First-principles data

| Crystal | Symmetry | Theory | Remark | Formation energy [eV/atom] |
|---|---|---|---|---|
| fergusonite LuNbO4 | C2/c | optPBE-vdW | - | -3.4 |
| Ge₂Pb₅C | Pmm2 | HSE | doubtful: it relaxed to a cell whose proportions differ from the given one's by over 8% | 0.5 |
| CaCoRuGe₂ | I4̄m2 | MACE-MPA-0 (machine-learned potential) | - | -0.5 |
| Ba₂Cd₄P₂SbAs | I4mm | r²SCAN | - | -0.6 |